Simulation summary

MgSnAsP in I2_12_12_1, O(P)
functional: r2SCAN+rVV10 with HSE06 band edges
trap level E_t − E_v (+/0): 0.61 eV
trap depth E_c − E_t (+/0): 1.10 eV
trap level E_t − E_v (0/-): 0.93 eV
trap depth E_c − E_t (0/-): 0.78 eV

NaBa4Sb3O12 in Im-3m, Na(Ba)
functional: r2SCAN with HSE06 band edges
remark: further charges may be stable
number of singly occupied orbitals in the 0 charge state: 1
number of singly occupied orbitals in the -1 charge state: 0.00

Mg5Al7O16 in P2/m, (010) surface, ending in 2 O over 2 Al and, on the other side, ending in Mg3AlO4 over 2 O
functional: r2SCAN
average surface energy: 1.91 J m⁻²
mean direction-averaged surface stress (tensile positive): -0.1 N/m

MgTiIrAl in F-43m, V(Al), in the growth that favours it most
functional: r2SCAN with HSE06 band edges
formation energy E_f of the defect with charge 0 for a Fermi level at the top of the valence band: 2.71 eV
formation energy E_f of the defect with charge -1 for a Fermi level at the top of the valence band: 2.72 eV
formation energy E_f of the defect with charge -2 for a Fermi level at the top of the valence band: 2.76 eV
formation energy E_f of the defect with charge -3 for a Fermi level at the top of the valence band: 2.86 eV